Calculated properties

At the DFT (r2SCAN) level, the V_Mo–O complex in trimolybdenum silicide in Pm-3n (O next to 1 Si and 2 Mo) shows an O vibrational energy ħω (lowest of three modes, frozen host lattice) of 42 meV, a ħω_2 of O in the frozen host (ω_1 ≤ ω_2 ≤ ω_3) of 47 meV and a highest O vibrational frequency ħω in the rigid-lattice approximation of 63 meV.
According to DFT (r2SCAN), O trapped at a vacancy of Ta in Ta2N in P-31m (O next to 5 Ta and 2 N) has an O vibrational energy ħω (lowest of three modes, frozen host lattice) of 46 meV, a ħω_2 of O in the frozen host (ω_1 ≤ ω_2 ≤ ω_3) of 57 meV and a highest O vibrational frequency ħω in the rigid-lattice approximation of 67 meV.
According to DFT (r2SCAN), O migration by the interstitial mechanism in CoAl in Pm-3m (at the highest saddle for diffusion in three dimensions, O next to 2 Al and 4 Co) (remark: run without spin, though r2SCAN would give the crystal moments) has a lower vibrational energy ħω of O perpendicular to the migration path (host atoms fixed) of 33 meV and a higher vibrational energy ħω of O perpendicular to the migration path (host atoms fixed) of 104 meV.
According to DFT (r2SCAN), O migration by the interstitial mechanism in NiAl in Pm-3m (at the highest saddle for diffusion in three dimensions, O next to 3 Al and 2 Ni) has a lower vibrational energy ħω of O perpendicular to the migration path (host atoms fixed) of 56 meV and a higher vibrational energy ħω of O perpendicular to the migration path (host atoms fixed) of 74 meV.
At the DFT (r2SCAN) level, diffusion of interstitial oxygen in rhodium silicide in Pnma (at the highest saddle for diffusion along [010], O next to 2 Si) shows a lower vibrational energy ħω of O perpendicular to the migration path (host atoms fixed) of 27 meV and a higher vibrational energy ħω of O perpendicular to the migration path (host atoms fixed) of 98 meV.
At the DFT (r2SCAN) level, interstitial O in HfN in Fm-3m (most stable site, O next to 4 Hf and 4 N) shows an O vibrational energy ħω (lowest of three modes, frozen host lattice) of 88 meV, a ħω_2 of O in the frozen host (ω_1 ≤ ω_2 ≤ ω_3) of 88 meV and a highest O vibrational frequency ħω in the rigid-lattice approximation of 88 meV.
At the DFT (r2SCAN) level, O trapped at a vacancy of Al in IrAl in Pm-3m (O next to 4 Al and 1 Ir, one Ir atom moved from its own site to a site of Al) (remark: the real crystal is probably full of vacancies, unlike this ideal one) shows an O vibrational energy ħω (lowest of three modes, frozen host lattice) of 33 meV, a ħω_2 of O in the frozen host (ω_1 ≤ ω_2 ≤ ω_3) of 44 meV and a highest O vibrational frequency ħω in the rigid-lattice approximation of 64 meV.
According to DFT (r2SCAN), diffusion of interstitial oxygen in ScAl in Pm-3m (at the highest saddle for diffusion in three dimensions, O next to 1 Al and 2 Sc) has a lower vibrational energy ħω of O perpendicular to the migration path (host atoms fixed) of 55 meV and a higher vibrational energy ħω of O perpendicular to the migration path (host atoms fixed) of 76 meV.
According to DFT (r2SCAN), diffusion of interstitial oxygen in tantalum mononitride in P-6m2 (at the highest saddle for diffusion in three dimensions, O next to 1 N and 3 Ta) has a lower vibrational energy ħω of O perpendicular to the migration path (host atoms fixed) of 68 meV and a higher vibrational energy ħω of O perpendicular to the migration path (host atoms fixed) of 89 meV.
According to DFT (r2SCAN), the V_Al–O complex in TiAlN2 in I4_1/amd (O next to 2 Al and 3 Ti and 1 N, host N displaced off the lattice sites) has an O vibrational energy ħω (lowest of three modes, frozen host lattice) of 54 meV, a ħω_2 of O in the frozen host (ω_1 ≤ ω_2 ≤ ω_3) of 55 meV and a highest O vibrational frequency ħω in the rigid-lattice approximation of 74 meV.
At the DFT (r2SCAN) level, diffusion of interstitial oxygen in niobium metal in Im-3m (at the highest saddle for diffusion in three dimensions, O next to 4 Nb) shows a lower vibrational energy ħω of O perpendicular to the migration path (host atoms fixed) of 60 meV and a higher vibrational energy ħω of O perpendicular to the migration path (host atoms fixed) of 60 meV.
At the DFT (r2SCAN) level, the V_Al–O complex in platinum dialuminide in Fm-3m (O next to 3 Al, one Pt atom moved from its own site to a site of Al) shows an O vibrational energy ħω (lowest of three modes, frozen host lattice) of 32 meV, a ħω_2 of O in the frozen host (ω_1 ≤ ω_2 ≤ ω_3) of 56 meV and a highest O vibrational frequency ħω in the rigid-lattice approximation of 59 meV.
At the DFT (r2SCAN) level, O migration by the interstitial mechanism in TiAl in P4/mmm (at the highest saddle for diffusion within the (001) plane, O next to 4 Al and 2 Ti) (remark: run without spin, though r2SCAN would give the crystal moments) shows a lower vibrational energy ħω of O perpendicular to the migration path (host atoms fixed) of 41 meV and a higher vibrational energy ħω of O perpendicular to the migration path (host atoms fixed) of 56 meV.
At the DFT (r2SCAN) level, diffusion of interstitial oxygen in tantalum metal in Im-3m (at the highest saddle for diffusion in three dimensions, O next to 4 Ta) shows a lower vibrational energy ħω of O perpendicular to the migration path (host atoms fixed) of 64 meV and a higher vibrational energy ħω of O perpendicular to the migration path (host atoms fixed) of 64 meV.
According to RPBE, diffusion of interstitial oxygen in cobalt in P6_3/mmc (ferromagnetic, at the highest saddle for diffusion in three dimensions, O next to 4 Co) has a lower vibrational energy ħω of O perpendicular to the migration path (host atoms fixed) of 68 meV and a higher vibrational energy ħω of O perpendicular to the migration path (host atoms fixed) of 75 meV.
According to DFT (r2SCAN), O_i in ruthenium monosilicide in Pm-3m (most stable site, O next to 2 Si) has an O vibrational energy ħω (lowest of three modes, frozen host lattice) of 27 meV, a ħω_2 of O in the frozen host (ω_1 ≤ ω_2 ≤ ω_3) of 29 meV and a highest O vibrational frequency ħω in the rigid-lattice approximation of 84 meV.